Calculated properties

germanium-IV was studied in TPSS, where its average DOS within approximately ±0.4 eV of the Fermi level equals 0.195 states/eV per atom.

The (10-10) surface of SiC (silicon carbide) (P63/mmc, #194) (12.4 Å film) was studied in PBEsol, where its work function equals 5.99 eV. Measurements on SiC (4H, P63mc) find a work function of 4.5 eV.

A film with its surfaces parallel to the (0001) planes of Fe-Co compound Fe3Co2 (about 8 Å thick ({111} on the underlying cubic axes)) was studied in PBE, where its calculated electronic band gap equals 0.00 eV.

Within r2SCAN+rVV10, the lithium molybdenum carbide LiMoC2 (R-3m, #166) is found to have an average DOS within approximately ±0.2 eV of the Fermi level of 0.333 states/eV per atom and a mean Fermi velocity ⟨vF⟩ of 4.626 10⁵ m/s.

A neutral Si vacancy in Na2SiO3 (Cm) (36-atom cell) was studied in PBEsol (remark: doubtful: it relaxed to a cell whose proportions differ from the given one's by over 8%), where its total magnetic moment per cell equals 2 μB and its largest local magnetic moment (spin contribution) equals 0.808 μB.

Ge3Sn2SiN8 (Pm) was studied in rev-vdW-DF2, where its volume equals 13.6 Å³/atom.

A film with its surfaces parallel to the (11-20) planes of Au-Cd compound AuCd (about 8 Å thick, with In for the outermost Cd) was studied in PBEsol (remark: doubtful), where its average DOS within approximately ±0.2 eV of the Fermi level equals 0.311 states/eV per atom.

Within PBE, the (11-20) surface of ZnSiN2 (P3m1) (7.7 Å film) is found to have a conduction band minimum below the vacuum level of 4.15 eV.